Simulation summary

Compound	Symmetry	System	Theory	Remark	Result	measured
lead(II) oxide	-	nanosheet, +0.5% uniaxial strain along a shortest lattice vector	rev-vdW-DF2	-	CBM depth below vacuum 2.12 eV	-
Ruddlesden-Popper strontium orthotitanate	I4/mmm	-	GGA-PBEsol	-	lattice parameter along the a axis 3.876 Å; length of lattice vector c 12.52 Å; volumetric mass density 5.069 g/cm3; average nearest-neighbour interatomic distance 2.100 Å	a = 3.88, c = 12.6 Å (K2NiF4 type, X-ray diffraction), density = 4.7 g/cm³
ferroelectric lithium tantalate	-	-2.4% biaxial strain in the (11-20) plane	vdW-DF-cx	-	calculated lowest direct band-gap energy E_dir 3.813 eV	unstrained LiTaO3 (R3c): smallest direct gap = 4.9 eV (298 K)
Al3P2As	I-4m2	-	PBE+D3(BJ)	without LO-TO splitting	ω_max(Γ) 445 cm^-1	-
Sr2ZrGeO6	Fm-3m	-	GGA-PBE	-	volume 12.8 Å^3/atom	-
Pt-Cu-Al compound PtCuAl	Imm2	-	WC	doubtful: it includes the strain energy of another functional's geometry	formation energy -0.61 eV per atom	-
HfNbN2	P-6m2	-	GGA-PBEsol	-	Debye temperature ΘD from the average sound velocity 588.3 K	-
TaNbCN	Cm	Cm order with 62% unlike pairs	r2SCAN meta-GGA	doubtful: it includes the strain energy of another functional's geometry	E − E(Cm order, 75% unlike pairs) -2.138 meV atom⁻¹	-